Simulation summary

According to r2SCAN+rVV10, a lone Pd adatom on the Ru(0001)-(1×1)-H surface with H at the fcc sites has a nearest-neighbor H distance at the lowest-energy site of 1.92 Å, an adatom z coordinate at its ground-state site, with the clean surface's topmost atom at z = 0 of 1.17 Å, a QTAIM (Bader) charge at the minimum-energy site of 0.07 e and an adatom local spin magnetic moment, magnitude, by Hirshfeld analysis at the energetically most favorable site of 0.00 μ_B. According to r2SCAN+rVV10, a single Ge adatom on diamond(111), with one H on each top C atom has a nearest H neighbor distance in the transition-state geometry of the most favorable hop of 2.42 Å, a vertical distance above the clean surface's outermost atom at the saddle of the minimum-barrier hop of 2.05 Å, a Bader charge at the saddle point of the lowest-barrier hop of -0.04 e and a magnitude of the adatom's Hirshfeld magnetic moment (spin only) at the easiest hop's transition state of 1.74 μ_B.